As2Bi2O4Se3 in Amm2 | PBEsol (remark: doubtful: the cell and its end members may not have kept one structure) | energy relative to the composition-weighted average of Bi4Se3O4 and As4Se3O4 in their Amm2 forms 26.12 meV atom⁻¹
As3BiO4Se3 in Amm2 | SevenNet-l3i5 (machine-learned potential) (remark: doubtful: the cell and its end members may not have kept one structure) | energy relative to the composition-weighted average of Bi4Se3O4 and As4Se3O4 in their Amm2 forms 28.42 meV atom⁻¹